YAlSe3 (Pm), at 300 K / r²SCAN+rVV10 / median group velocity of heat-carrying phonons along the direction of lowest thermal conductivity 0.91 km s⁻¹ / median lifetime of the phonons responsible for heat conduction along the hardest heat-flow direction 10 ps
VHgO3 (P-1, no. 2), 300 K / r²SCAN+rVV10 / median group speed of heat-carrying modes in the direction of best heat conduction 1.7 km s⁻¹ / median lifetime of heat-carrying phonons along the direction of highest thermal conductivity 1.3 ps
NiGa2S4 (P-3m1), at 300 K / r²SCAN+rVV10 / median group velocity of heat-carrying phonons along the direction of lowest thermal conductivity 2.3 km s⁻¹ / median lifetime of the phonons responsible for heat conduction along the hardest heat-flow direction 180 ps
Na3IrO4 (Cmmm), at 600 K / r2SCAN / median group speed of heat-carrying modes in the direction of best heat conduction 2.8 km s⁻¹ / median lifetime of heat-carrying phonons along the direction of highest thermal conductivity 2.2 ps